First-principles data

1. tetragonal Pb$_{2}$HfTiO$_{6}$ [P4/mmm, tetragonal]: r2SCAN+rVV10 hole effective mass m$_{h}$* harmonically averaged over directions 0.455 m0
2. monoclinic Ga$_{2}$Al$_{2}$N$_{3}$P [Pm, monoclinic]: PBEsol volume 12.9 Å³/atom